{"formula": "thermal ALD of Rh on Rh(111) from Rh(MeCp)(chd), then NH3", "case": "doses: 10 Pa for 2 s then 100 Pa for 10 s, with 5 s purges, chd: 1,3-cyclohexadiene", "xc": "a mean-field microkinetic model on optB88-vdW//rev-vdW-DF2 (worse than guessing on published processes)", "remark": "this model missed its lab check; the model has no sink for the precursor's carbon, so any that stays limits growth; no growth of Rh, with solid C favoured; that may be false, as this functional puts deposition too far uphill", "net Rh growth per cycle (100 °C) [atoms/nm²]": 0.00, "net Rh growth per cycle (200 °C) [atoms/nm²]": 0.00, "net Rh growth per cycle (300 °C) [atoms/nm²]": 0.00}